According to TPSS, PdSe2 (Pa-3) has an average DOS within approximately ±0.4 eV of the Fermi level of 0.582 states/eV per atom.
According to DFT-LDA, neutral Hf on the Zr site (HfZr) in ordered Hf₀.₅Zr₀.₅N (P6̄m2) (supercell size: 36 atoms) has an average DOS within approximately ±0.4 eV of the Fermi level of 0.246 states/eV per atom.
According to GGA-PBE, Pt (Cmcm) has an average DOS within approximately ±0.4 eV of the Fermi level of 1.560 states/eV per atom.
According to GGA-PBEsol, Mn at the Fe position (MnFe) in FeAgO₂ (R3̄m) (doped with 25% manganese) has an average DOS within approximately ±0.4 eV of the Fermi level of 0.545 states/eV per atom, a spin polarization near the Fermi level of -75.79 %, a cell spin magnetic moment of 5.319 μB and a maximum local spin moment of 2.432 μB.
According to GGA-PBE, Cr at the Fe position (CrFe) in tetrataenite (FeNi) (doped with 12.5% chromium) (remark: doubtful) has an average DOS within approximately ±0.4 eV of the Fermi level of 0.790 states/eV per atom, a spin polarization near the Fermi level of -38.73 %, a cell spin magnetic moment of 19.79 μB and a maximum local spin moment of 2.657 μB.
According to GGA-PBE, Rh₄CoFe₃Sc₄ (P2/m) has an average DOS within approximately ±0.4 eV of the Fermi level of 0.893 states/eV per atom, a spin polarization near the Fermi level of -15.97 %, a maximum local spin moment of 2.380 μB and an enthalpy of mixing ΔH_mix from the Imma end members ScFeRh and ScCoRh of -3.490 meV per atom.
According to GGA-PBE, neutral Ni on the Zn site (NiZn) in L10 ZnNi (P4/mmm) (32-atom supercell at +3% (001) epitaxial strain) has an average DOS within approximately ±0.4 eV of the Fermi level of 0.516 states/eV per atom.
At the GFN1-xTB (tight binding) level, Si₄C₃Sn (P3m1) shows an average DOS within approximately ±0.4 eV of the Fermi level of 0.167 states/eV per atom, a Hill shear modulus of 63.67 GPa, an E_Hill of 165.3 GPa, a c11 of 216.0 GPa, a c12 of 75.30 GPa and a c13 of 95.39 GPa.
At the r2SCAN+D3(BJ) level, P substituting for Se (site 4 of 4) in Hf2ZrSe4Te2 (P3m1) (1 in 16) shows an average DOS within approximately ±0.4 eV of the Fermi level of 0.179 states/eV per atom.
According to GGA-PBEsol, NaCuAs (P63/mmc) (remark: doubtful) has an average DOS within approximately ±0.4 eV of the Fermi level of 0.501 states/eV per atom.
At the r²SCAN level, NbHfCN (P6̄m2) shows an average DOS within approximately ±0.4 eV of the Fermi level of 0.156 states/eV per atom.
According to r²SCAN, Zn₆VHf (P4/mmm) has an average DOS within approximately ±0.4 eV of the Fermi level of 0.501 states/eV per atom.